Computed values

- Ta₂NbCN₂ (Cm), ordered Cm structure with 67% unlike-atom pairs: optB88-vdW DOS near EF (about ±0.4 eV) 0.244 states/eV per atom
- NaFe4Sb12 (Im-3): r²SCAN DOS near EF (about ±0.4 eV) 0.384 states/eV per atom, spin polarisation near the Fermi level -76.48 %, largest local magnetic moment (spin contribution) 1.118 Bohr magnetons [observed: ordered moment = 0.6 μB (filled skutterudite, powder, for Fe, 2 K, neutron diffraction)]
- Ni, AFM, alternating (111) planes: DFT-LDA (remark: doubtful) DOS near EF (about ±0.4 eV) 2.183 states/eV per atom
- RuCoPd₂Si₈ (P4mm), biaxial ε∥ = +3%, (001) plane: WC DOS near EF (about ±0.4 eV) 0.299 states/eV per atom
- HfMo₅CN₅ (P3m1), biaxial ε∥ = -1.5%, (11-20) plane: GGA-PBEsol DOS near EF (about ±0.4 eV) 0.389 states/eV per atom, strain energy 10.88 meV/atom, mean in-plane normal stress in the tension-positive convention -11.54 GPa
- Mn₂CoNi (Pmmm), biaxial ε∥ = -1%, (001) plane: GGA-PBEsol DOS near EF (about ±0.4 eV) 1.254 states/eV per atom, largest local magnetic moment (spin contribution) 1.991 Bohr magnetons, strain energy 3.288 meV/atom, mean in-plane normal stress in the tension-positive convention -4.969 GPa
- Ta₃Co₈Al (R3m), 15 GPa: PW91 DOS near EF (about ±0.4 eV) 1.266 states/eV per atom
- Ti₃Mo₃Al₂C₄ (P-3m1), 8 GPa: GGA-PBE (remark: doubtful: the average over energy may be far from the value at the Fermi level itself, and can even change the other way) DOS near EF (about ±0.4 eV) 0.436 states/eV per atom